[r2SCAN meta-GGA] Sc3O in P63/mcm: elastic constant C33 = 198.5 GPa, elastic constant C44 = 57.10 GPa, Poisson's ratio from the Hill-averaged bulk and shear moduli = 0.237, longitudinal acoustic velocity (polycrystalline average) = 6.835 km/s, polycrystalline transverse sound velocity = 4.014 km/s, ΘD (elastic) = 502.4 K
[rev-vdW-DF2] ScAs₃Se₄Te₂ in #8: crystallographic density Dx = 5.453 g/cm3, mean distance to the closest neighbouring atom = 2.625 Å, length of lattice vector a = 19.40 Å, cell parameter along the b axis = 3.877 Å, c-axis lattice parameter = 6.856 Å, lattice angle β of the conventional cell = 96.83 degrees
[GGA-PBEsol] ZnIrFeTi in #216, spin arrangement: tetrahedral: mean distance to the closest neighbouring atom = 2.569 Å
[rev-vdW-DF2] VCl₃ in #148: net spin moment = 0.50 μB per atom
[PET-OMAD-S (machine-learned potential)] SnZnCuAgTe₄ in #39: cell volume per atom = 29.7 Å3/atom
[HSE06 hybrid DFT] Pt3Pd4 in R3, on the lattice of Pt3Ni4: D(E) averaged from about 0.2 eV below to about 0.2 eV above EF = 1.175 states/eV per atom
[HSE06@PBE] ordered BaTe₀.₇₅S₀.₂₅ in #221: calculated band-gap energy = 2.39 eV
[GGA-PBEsol] Pt₅Mn₃ in #10, +1% biaxial (001) strain at constant perpendicular cell length: D(E) averaged from about 0.4 eV below to about 0.4 eV above EF = 0.682 states/eV per atom, highest spin moment of any atom = 3.672 μB, E_strain = 4.241 meV/atom, average of the two in-plane principal stresses (tension taken as positive) = 4.658 GPa
[GGA-PBEsol] Li3TaSe4 in I-42m: lowest zone-center optical phonon frequency (negative if imaginary) = 43.41 cm⁻¹
[DFT-LDA] TiKF₂Cl₂ in #123: net spin moment = 0.17 μB per atom
[r²SCAN+D3(BJ)] C₉H₈INO₂S in #2 (remark: without LO-TO splitting): highest optical phonon frequency at Γ = 3139 cm⁻¹
[SevenNet-l3i5 (machine-learned potential)] Al₆NiRh₅ in #65: Voigt–Reuss–Hill shear modulus = 44.12 GPa, E_Hill = 122.9 GPa, Poisson's ratio from the Hill-averaged bulk and shear moduli = 0.393, longitudinal acoustic velocity (polycrystalline average) = 5.738 km/s, polycrystalline transverse sound velocity = 2.413 km/s, ΘD (elastic) = 341.8 K